formula, symmetry, functional, remark, result
VSn4, I-42m, GGA-PBEsol, -, volume 23.6 Å³ per atom
ZrWSe2Te2, P-3m1, PET-OMAD-S (machine-learned potential), doubtful: it includes the strain energy of another functional's geometry, energy of formation -0.48 eV per atom